Calculated properties

crystal, system, method, remark, result
"Si(110), with one H on each top Si atom", "etch step (*Si)(*SiH)2Si• + CH2F2(g) → (*Si)(*SiH)2SiF + CH2F(g) (the dangling bond taking F from CH2F2), 1.25 nm² cell", transition-state theory on HSE06-D3(BJ)//r2SCAN+rVV10 with a ωB97M-V cluster correction, r2SCAN+rVV10 missed its lab check on barriers; semilocal DFT tends to lower or remove radicals' barriers, log10 of the reaction rate per free site in s⁻¹ from the gas phase at 1 Torr and 25 °C -16.0; log10 of the reaction rate per free site in s⁻¹ from the gas phase at 1 Torr and 250 °C -7.8; log10 of the reaction rate per free site in s⁻¹ from the gas phase at 1 Torr and 600 °C -3.2; log base 10 of the per-second reaction rate constant of the adsorbed species at 25 °C -7.6
amorphous Si3N4 with 4.3 F and 4.3 NH per nm², "etch step (*N)2(*NH)SiF + COF2(g) → (*N)2SiF2 + *NH(COF) (COF2 breaking the Si-N back bond (to *NH)), at the Si that starts bonded to F at 1.59, N at 1.69, N at 1.80 and N at 1.84 Å, whose 1.69 Å bond breaks, 1.16 nm² cell", transition-state theory on rev-vdW-DF2//r2SCAN+rVV10, "r2SCAN+rVV10 missed its lab check on barriers; its edge-sharing tetrahedra may be unusually reactive; one patch of a glass that a learned potential made; one site of one small amorphous model; the path runs on past a lower adduct; the surface is metastable, as it has a lower form", log10 of the reaction rate per free site in s⁻¹ from the gas phase at 1 Torr and 25 °C -23.5; log10 of the reaction rate per free site in s⁻¹ from the gas phase at 1 Torr and 250 °C -13.3; log10 of the reaction rate per free site in s⁻¹ from the gas phase at 1 Torr and 600 °C -7.7; log base 10 of the per-second reaction rate constant of the adsorbed species at 25 °C -17.9; log base 10 of the per-second reaction rate constant of the adsorbed species at 250 °C -5.7; log base 10 of the per-second reaction rate constant of the adsorbed species at 600 °C 0.8
hydroxylated α-Al2O3(0001) surface bearing 5.1 terminal OH and 5.1 bridging OH per nm², "reaction O-H* + WF6 → O-WF5* + HF (first ligand exchange), simulation box cross-sectional area: 1.37 nm2", transition-state theory on HSE06-D3(BJ)//r2SCAN+rVV10, r2SCAN+rVV10 missed its lab check on barriers; a lower path may exist, "log10 of the reaction rate per free site (s⁻¹) from the gas phase at 1 Torr and 100 °C 2.3; log10 of the reaction rate per free site (s⁻¹) from the gas phase at 1 Torr and 200 °C 2.0; log10 of the reaction rate per free site (s⁻¹) from the gas phase at 1 Torr and 300 °C 1.7; log10 of the reaction rate per free site (s⁻¹) from the gas phase at 1 Torr and 400 °C 1.6; base-10 log of the elementary-step rate constant, in s⁻¹, from the adsorbed initial state at 100 °C 3.2; base-10 log of the elementary-step rate constant, in s⁻¹, from the adsorbed initial state at 200 °C 5.3"
amorphous SiO2 with 4.1 F per nm², "etch step (*O)2SiF2 + CF3(g) → (*O)SiF2(CF3) + *O• (CF3• breaking the Si-O back bond, from the Si side; once the site has reacted with 1 HF), at a site where one Si atom starts bonded to F at 1.56, F at 1.57, O at 1.60, O at 1.60 Å, 1.45 nm² cell", transition-state theory on HSE06-D3(BJ)//r2SCAN+rVV10 with a ωB97M-V cluster correction, "r2SCAN+rVV10 missed its lab check on barriers; one patch of a glass that a learned potential made; one site of one small amorphous model; semilocal DFT tends to lower or remove radicals' barriers; the surface is metastable, as it has a lower form", log10 of the reaction rate per free site (s⁻¹) from the gas at 1 Torr and 25 °C -40.6; log10 of the reaction rate per free site (s⁻¹) from the gas at 1 Torr and 250 °C -22.4; log10 of the reaction rate per free site (s⁻¹) from the gas at 1 Torr and 600 °C -12.4; log10 of the kinetic constant in s⁻¹ for the adsorbed molecule passing over the barrier at 25 °C -32.8; log10 of the kinetic constant in s⁻¹ for the adsorbed molecule passing over the barrier at 250 °C -13.7
2×1-reconstructed Ge(100) with SH and H sharing each dimer and no alternation of the SH side along the row, "reaction S-H* + Si2Cl6 → S-Si(SiCl3)Cl2* + HCl (first ligand exchange; SiCl3 = trichlorosilyl), slab model with a 1.28 nm² lateral cell", transition-state theory on r2SCAN+rVV10, this method missed its lab check on barriers, "log10 of the reaction rate per free site in s⁻¹ from the gas at 1 Torr and 100 °C -7.7; log10 of the reaction rate per free site in s⁻¹ from the gas at 1 Torr and 200 °C -6.1; log10 of the reaction rate per free site in s⁻¹ from the gas at 1 Torr and 300 °C -5.1; log10 of the reaction rate per free site in s⁻¹ from the gas at 1 Torr and 400 °C -4.4; log10[k(100 °C)/s⁻¹], starting from the adsorbed state -0.1; log10[k(200 °C)/s⁻¹], starting from the adsorbed state 2.4"
"NH2/OH/NH-terminated a-Si2N2O (1.7, 3.4 and 3.4 groups/nm², respectively)", "etch step (*N)(*O)2Si(NH2) + H2O(g) → (*N)(*O)2Si(OH) + NH3(g) (H2O replacing NH2), 1.18 nm² slab cell, reaction at the Si with starting bonds of 1.63 and 1.64 Å to O and 1.71 and 1.72 Å to N, of which the 1.71 Å one is cleaved", transition-state theory on HSE06-D3(BJ)//r2SCAN+rVV10, "r2SCAN+rVV10 missed its lab check on barriers; its edge-sharing tetrahedra may be unusually reactive; one patch of a glass that a learned potential made; one site of one small amorphous model; the surface is metastable, as it has a lower form", log10 of the reaction rate per free site in s⁻¹ from the gas phase at 1 Torr and 250 °C -4.1; log10 of the reaction rate per free site in s⁻¹ from the gas phase at 1 Torr and 600 °C -1.8; log base 10 of the per-second reaction rate constant of the adsorbed species at 25 °C -10.1; log base 10 of the per-second reaction rate constant of the adsorbed species at 250 °C -0.2; log base 10 of the per-second reaction rate constant of the adsorbed species at 600 °C 5.0
GaAs(110) clean surface, "reaction AsH3(g) → AsH2* + H* (dissociative adsorption; AsH2 goes to the Ga atom and H to the Sb atom) at two bonded surface atoms (bare Ga and bare Sb), slab model with a 1.35 nm² lateral cell", transition-state theory on HSE06-D3(BJ)//r2SCAN+rVV10, r2SCAN+rVV10 missed its lab check on barriers, "log10 of the reaction rate per free site in s⁻¹ from the gas at 1 Torr and 400 °C 0.0; log10 of the reaction rate per free site in s⁻¹ from the gas at 1 Torr and 550 °C 0.5; log10 of the reaction rate per free site in s⁻¹ from the gas at 1 Torr and 700 °C 1.0; log10[k(400 °C)/s⁻¹], starting from the adsorbed state 4.5; log10[k(550 °C)/s⁻¹], starting from the adsorbed state 6.0; log10[k(700 °C)/s⁻¹], starting from the adsorbed state 7.1"
bare monoclinic HfO2(-111), "reaction H2 → H* + H* (dissociative adsorption), 1.31 nm² cell", transition-state theory on rev-vdW-DF2//r2SCAN+rVV10, r2SCAN+rVV10 missed its lab check on barriers, log10 of the reaction rate per free site (s⁻¹) from the gas phase at 1 Torr and 100 °C -4.4; log10 of the reaction rate per free site (s⁻¹) from the gas phase at 1 Torr and 200 °C -2.8; log10 of the reaction rate per free site (s⁻¹) from the gas phase at 1 Torr and 300 °C -1.8; log10 of the reaction rate per free site (s⁻¹) from the gas phase at 1 Torr and 400 °C -1.0
hydroxylated rutile SnO2(110) at terminal and bridging OH coverages of 4.7 and 4.7 per nm², "reaction O-ZnMe* + H2O → O-Zn(OH)* + CH4 (co-reactant's ligand exchange; following O-H* + ZnMe2 → O-ZnMe* + CH4; the grafted Zn is bonded to one O and one OH of the surface), slab model with a 1.29 nm² lateral cell", transition-state theory on r2SCAN+rVV10, this method missed its lab check on barriers; sensitive to the slab's thickness, "log10 of the reaction rate per free site in s⁻¹ from the gas at 1 Torr and 200 °C -0.9; log10 of the reaction rate per free site in s⁻¹ from the gas at 1 Torr and 300 °C -0.6; log10 of the reaction rate per free site in s⁻¹ from the gas at 1 Torr and 400 °C -0.4; log10[k(100 °C)/s⁻¹], starting from the adsorbed state -1.3; log10[k(200 °C)/s⁻¹], starting from the adsorbed state 1.5; log10[k(300 °C)/s⁻¹], starting from the adsorbed state 3.4"
"Si0.5Ge0.5(100) with OH-terminated Si and H-terminated Ge on every dimer, on alternate sides of the row", "reaction O-H* + TiCl4 → O-TiCl3* + HCl (first ligand exchange), slab model with a 1.22 nm² lateral cell", transition-state theory on HSE06-D3(BJ)//r2SCAN+rVV10 with a CCSD(T) cluster correction, r2SCAN+rVV10 missed its lab check on barriers; one random arrangement of the alloy, "log10 of the reaction rate per free site in s⁻¹ from the gas at 1 Torr and 400 °C 4.1; log10[k(100 °C)/s⁻¹], starting from the adsorbed state 5.6; log10[k(200 °C)/s⁻¹], starting from the adsorbed state 7.2; log10[k(300 °C)/s⁻¹], starting from the adsorbed state 8.2; log10[k(400 °C)/s⁻¹], starting from the adsorbed state 8.9"
adsorbate-free RuAl(110), "etch step CH3F(g) → CH (on 2 Al and 2 Ru) + F (on 1 Al) + 2 H (each on 1 Al and 2 Ru) (CH3F breaking its C-F bond), periodic surface cell, 1.00 nm² in area", transition-state theory on r2SCAN+rVV10, not checked against measurements; other bonds change too; r2SCAN+rVV10's magnetism here may be an artefact; the saddle may be that of another motion, log10 of the reaction rate per free site (s⁻¹) from the gas at 1 Torr and 25 °C 1.4; log10 of the reaction rate per free site (s⁻¹) from the gas at 1 Torr and 250 °C 2.0; log10 of the reaction rate per free site (s⁻¹) from the gas at 1 Torr and 600 °C 2.6; log10 of the kinetic constant in s⁻¹ for the adsorbed molecule passing over the barrier at 25 °C 5.6; log10 of the kinetic constant in s⁻¹ for the adsorbed molecule passing over the barrier at 250 °C 8.5; log10 of the kinetic constant in s⁻¹ for the adsorbed molecule passing over the barrier at 600 °C 10.1
H-saturated diamond(110), "reaction SiH3(g) + H* → SiH4(g) (abstraction by a radical) at a surface C atom, slab model with a 1.07 nm² lateral cell", transition-state theory on HSE06-D3(BJ)//r2SCAN+rVV10 with a ωB97M-V cluster correction, r2SCAN+rVV10 missed its lab check on barriers, log10 of the reaction rate per free site in s⁻¹ from the gas at 1 Torr and 700 °C 2.2; log10 of the reaction rate per free site in s⁻¹ from the gas at 1 Torr and 900 °C 2.7; log10 of the reaction rate per free site in s⁻¹ from the gas at 1 Torr and 1100 °C 3.1
adsorbate-free In0.5Ga0.5As(110), "etch step *InCl2 + Cl2(g) → *InCl2-Cl + Cl (on 1 As and 1 In), where Cl is shared with In (Cl2 splitting its Cl-Cl bond; once the site has reacted with 2 Cl2), periodic surface cell, 1.46 nm² in area", transition-state theory on rev-vdW-DF2//r2SCAN+rVV10, not checked against measurements; a barrierless path may exist; a lower path may exist; a surface atom is also pulled from its site; the alloy is an ordered stand-in; the saddle may be that of another motion, log10 of the reaction rate per free site (s⁻¹) from the gas at 1 Torr and 600 °C 4.0
otherwise clean GaAs(001)-c(4×4)α, "reaction AsH3(g) + Cl* → AsH2* + HCl(g) (exchange with a surface group; the molecule's H atom bonds to the surface group's Cl atom, and the rest of the molecule stays on the surface) at a surface Ga atom, a neighbouring As bears H, the dimer is the middle one of its block, 1.28 nm² cell", transition-state theory on rev-vdW-DF2//r2SCAN+rVV10, not checked against measurements; a lower path may exist; the barrier may be largely the molecule's release from another site, "log10 of the reaction rate per free site in s⁻¹ from the gas at 1 Torr and 400 °C -3.3; log10 of the reaction rate per free site in s⁻¹ from the gas at 1 Torr and 550 °C -2.0; log10 of the reaction rate per free site in s⁻¹ from the gas at 1 Torr and 700 °C -1.2; log10[k(400 °C)/s⁻¹], starting from the adsorbed state 3.4; log10[k(550 °C)/s⁻¹], starting from the adsorbed state 5.1; log10[k(700 °C)/s⁻¹], starting from the adsorbed state 6.4"
fivefold-coordinated site on ScF3(100), "ligand transfer F* + SiBr4 → Br* + SiFBr3, which hands Br to a top Sc atom (originally bonded to 5 F), periodic surface cell, 1.62 nm² in area", transition-state theory on RPBE//r2SCAN+rVV10, r2SCAN+rVV10 missed its lab check on barriers; this method's largest rise lies between other states, log10 of the reaction rate per free site (s⁻¹) from the gas at 1 Torr and 150 °C -9.2; log10 of the reaction rate per free site (s⁻¹) from the gas at 1 Torr and 250 °C -7.5; log10 of the reaction rate per free site (s⁻¹) from the gas at 1 Torr and 350 °C -6.2
adsorbate-free InAs(110), "etch step *InCl + HCl(g) → *InCl-Cl + H (on 1 As), where Cl is shared with In (HCl splitting its H-Cl bond; once the site has reacted with 1 HCl), simulation box with 1.57 nm² in-plane area", transition-state theory on RPBE//r2SCAN+rVV10, not checked against measurements; a barrierless path may exist; the molecule first splits at other atoms, "log10 of the reaction rate per free site in s⁻¹ from the gas phase at 1 Torr and 600 °C 2.3; log10 of the first-order rate constant in s⁻¹ for crossing the barrier, starting from an intermediate, at 25 °C 2.5; log10 of the first-order rate constant in s⁻¹ for crossing the barrier, starting from an intermediate, at 250 °C 6.7; log10 of the first-order rate constant in s⁻¹ for crossing the barrier, starting from an intermediate, at 600 °C 9.0"
hexagonal La2O3(0001) hydroxylated to 10.0 OH/nm², "reaction O-Zr(C5H5)(NMe2)2* + H2O → O-Zr(C5H5)(NMe2)(OH)* + HNMe2 (co-reactant's ligand exchange; following O-H* + ZrCp(NMe2)3 → O-Zr(C5H5)(NMe2)2* + HNMe2; the grafted Zr is bonded to one O and one OH of the surface), slab model with a 1.20 nm² lateral cell", transition-state theory on ωB97M-V//r2SCAN+rVV10, r2SCAN+rVV10 missed its lab check on barriers; the barrier may be largely the molecule's release from another site, "log10 of the reaction rate per free site in s⁻¹ from the gas at 1 Torr and 400 °C 4.9; log10[k(100 °C)/s⁻¹], starting from the adsorbed state 8.3; log10[k(200 °C)/s⁻¹], starting from the adsorbed state 9.4; log10[k(300 °C)/s⁻¹], starting from the adsorbed state 10.1; log10[k(400 °C)/s⁻¹], starting from the adsorbed state 10.6"
3C-SiC(001)-2×1 with H on all other surface sites, "reaction SiHCl3(g) → SiHCl2* + Cl* (dissociative adsorption) at the two atoms of one dimer (bare Si and bare Si), slab model with a 1.52 nm² lateral cell", transition-state theory on r2SCAN+rVV10, this method missed its lab check on barriers, log10 of the reaction rate per free site in s⁻¹ from the gas at 1 Torr and 1100 °C 2.7; log10 of the reaction rate per free site in s⁻¹ from the gas at 1 Torr and 1350 °C 2.5; log10 of the reaction rate per free site in s⁻¹ from the gas at 1 Torr and 1600 °C 2.5
bare InP(110), "etch step CH2F2(g) → CH2F (on 1 P) + F (on 1 In) (CH2F2 breaking its C-F bond), 1.47 nm² cell", transition-state theory on ωB97M-V//r2SCAN+rVV10, not checked against measurements, log10 of the reaction rate per free site (s⁻¹) from the gas at 1 Torr and 25 °C -10.7; log10 of the reaction rate per free site (s⁻¹) from the gas at 1 Torr and 250 °C -5.4; log10 of the reaction rate per free site (s⁻¹) from the gas at 1 Torr and 600 °C -2.3; log10 of the kinetic constant in s⁻¹ for the adsorbed molecule passing over the barrier at 25 °C -6.8; log10 of the kinetic constant in s⁻¹ for the adsorbed molecule passing over the barrier at 250 °C 1.1; log10 of the kinetic constant in s⁻¹ for the adsorbed molecule passing over the barrier at 600 °C 5.4